## Zr<sub>36</sub>Au<sub>17</sub>C<sub>18</sub>P [P-6m2]
DFT (PBEsol) results
compression modulus: 161 GPa

## ordered Mg<sub>0.25</sub>Cd<sub>0.75</sub>S [P-43m]
r²SCAN+rVV10 results
cell volume per atom: 24.3 Å³/atom

## CuW<sub>2</sub>N<sub>3</sub> [P-6m2], element: N
r²SCAN, initial state alone results
average N 1s binding energy in the initial-state approximation: 397.23 eV
maximum N 1s BE difference between sites (initial-state estimate): 1.80 eV

## MnCo<sub>7</sub>As<sub>24</sub> [R-3]
DFT (r2SCAN) results
maximum local magnetic moment: 2.46 Bohr magnetons
net magnetization: 0.04 T
modulus of the electron spin polarization P(E<sub>F</sub>): 98 %
energetic preference for ferromagnetism over the lowest-lying alternative ordering: 6 meV per magnetic atom

## Na<sub>5</sub>SrGeSb<sub>5</sub>(PO<sub>4</sub>)<sub>12</sub> [P2/m]
DFT (r2SCAN) results
formation energy from the elements: -2.19 eV/atom

## KPb12MoS14 [R-3], (01-12) surface
DFT (r2SCAN) results
specific surface energy: 0.30 J/m^2

## RbBa<sub>2</sub>AgHg<sub>2</sub>Se<sub>2</sub>S<sub>2</sub>F<sub>2</sub> [Cm]
r²SCAN+rVV10 results
total magnetic moment per atom: 0.00 Bohr magnetons per atom

## Ba2GeO4 [Pna21]
hybrid DFT (HSE06) results
theoretical min. direct gap: 5.74 eV
theoretical energy gap including spin-orbit interaction: 5.73 eV
mass per unit volume: 5.68 g/cm^3
decomposition energy ΔE<sub>d</sub> (compound minus competing phases): -55 meV per atom
experiment: Ba2GeO4 (orthorhombic, Pnma): density = 5.71 g/cm³

## Zr2SiAsSe2 [Pmmm]
DFT (r2SCAN) results
compression modulus: 95 GPa

## Sc6WO12 [R-3]
r²SCAN+rVV10 results
theoretical min. direct gap: 3.75 eV

## Co<sub>3</sub>In<sub>6</sub>Te [I4/mmm]
DFT (r2SCAN) results
modulus of rigidity (G): 41 GPa
modulus of elasticity in tension: 102 GPa

## Sc<sub>2</sub>SnS<sub>4</sub> [P2/m]
DFT (r2SCAN) results
formation energy from the elements: -1.66 eV/atom